Calculated properties

| Formula | Space group | Case | Functional | Remark | Smallest-magnitude principal value of the ²⁷Al hyperfine tensor [MHz] | ²⁷Al principal hyperfine constant A<sub>ii</sub> (middle in magnitude) [MHz] | Largest-magnitude principal value of the ²⁷Al hyperfine tensor [MHz] |
|---|---|---|---|---|---|---|---|
| alpha-aluminium oxide | #167 | complex formed by an Al vacancy and Ca substituting for Al, charge -3, spin 1/2, about C1 symmetry, nucleus: Al with 6 O at 1.79 to 1.99 Å, 1.79 Å from the atom with the most spin | HSE06 hybrid DFT | the isotropic part lacks core polarization | -15.6 | -20.0 | -20.5 |
| wurtzite aluminium nitride | #186 | complex formed by Zr substituting for Al and C substituting for N, charge +1, spin 1/2, about C3v symmetry, nucleus: Al with 4 N at 1.89 Å, 4.26 Å from the atom with the most spin, mean of 6 alike | HSE06 hybrid DFT | the isotropic part lacks core polarization | -0.27 | -0.56 | 1.19 |